With MACE-MPA-0 (machine-learned potential), we obtain for a neutral vacancy on the Sr sublattice (V_Sr) in SrCrNiP₂ (#119) (25-atom supercell, elemental reference states) a defect formation energy of 2.83 eV.
Calculations on La₂NiPdZn (#8) with r2SCAN meta-GGA yield a K0 of 77 GPa.
With HSE03, we obtain for Mg₅In(100) surface (#38) (8.1 Å slab) a vacuum work function of 3.49 eV.
Calculations on FrAuI₂Cl(100) surface (#139) (8.1 Å slab) with r2SCAN meta-GGA yield a surface energy γ of 0.13 J/m2.